PBEsol predicts that ordered GeSn1.5Si0.5N4 (#5) (remark: doubtful: the cell and its end members may not have kept one structure) has a mixing energy relative to GeSi2N4 and GeSn2N4 in the I-42d structure of 56.22 meV/atom.